crystal; system; functional; Hirshfeld spin population on the Si atom; Hirshfeld spin population on the O atom
gaseous OSiMe3; name: trimethylsiloxyl radical; ωB97X-D3(BJ); 0.05; 0.87